## Hf₂Ta₂C₃N (Pmmm, no. 47), neutral nitrogen-on-carbon antisite defect (next to 2 Hf and 4 Ta), 32-atom cell, from the pure elements
MS1 results
remark: doubtful: it includes the strain energy of another functional's geometry
E_form: -0.60 eV

## V₂MoAl (P4₂/mmc, no. 131), rhenium-on-molybdenum substitution, 1 in 8
DFT (PBEsol) results
substitution energy E_sub: -0.55 eV

## Ba₄Au₅Ge₃ (Cm, no. 8), neutral germanium vacancy (next to 3 Au and 1 Ge), 36-atom cell, from the pure elements
r2SCAN meta-GGA results
E_form: 1.29 eV

## sodium ozonide (Imm2, no. 44), (100) surface plane, 9.3 Å film
r2SCAN meta-GGA results
nearest-neighbor distance averaged over all atoms: 1.597 angstrom
separation of the film's two opposite outermost atomic planes: 8.014 angstrom
minimum interatomic distance: 1.328 angstrom